Within r²SCAN, As1 S1 U1 (P4/nmm, tetragonal) is found to have a relative area of the {001} form in the equilibrium morphology of 34 %. Within r²SCAN, europium hydride chloride (P4/nmm, tetragonal) is found to have a relative area of the {001} form in the equilibrium morphology of 47 %.